CaAu3BiF2 (P4mm) by r²SCAN -> volume 20.8 Å³ per atom
Cs₄(OH)I₃ (P4mm, No. 99) by r²SCAN -> volume 41.9 Å³ per atom
CrMoO₃ (P2/c, No. 13) by r²SCAN+U -> largest atomic moment 2.41 μB, magnetisation 0.00 T, lead of parallel spins over the best other order -135 meV per magnetic atom
CaFeIn (I4/mmm) by r²SCAN (remark: the magnetic order is undecided) -> largest atomic moment 2.96 μB, magnetisation 0.44 T, size of the spin polarisation at Fermi level 29 %, lead of parallel spins over the best other order 0.0 meV per magnetic atom
Li3Sc4Cu4BeGa3 (R3m) by r²SCAN -> bulk modulus 86 GPa
AlV₂B₂O₈ (P2₁/c, No. 14) by HSE -> Young's modulus in HSE06 279 GPa, shear modulus in HSE06 110 GPa, bulk modulus 196 GPa
Fe₇Ge (Fm-3m, No. 225) by r²SCAN+rVV10 -> density 7.99 g/cm³, energy above competing phases 90 meV/atom, cohesive energy 4.80 eV/atom, states at Fermi level 0.60 per eV per atom
Ti₂RuSi (Pmmn, No. 59) by r²SCAN -> density 6.22 g/cm³, energy above competing phases 183 meV/atom, cohesive energy 5.75 eV/atom, states at Fermi level 0.66 per eV per atom
Mn3Pd2 (Immm) by r²SCAN -> magnetic moment 0.00 μB per atom
CuNiF₇ (P-1, No. 2), compare: mixture by RPBE -> volume in RPBE 16.71 Å³ per atom, formation energy in RPBE -1.248 eV per atom, largest moment on an atom in RPBE 0.93 μB
YScF₆ (Fm-3m, No. 225) by r²SCAN -> calculated least direct gap 7.58 eV
Sb₂SiS₅ (P2₁/c, No. 14) by r²SCAN+rVV10 -> magnetic moment 0.00 μB per atom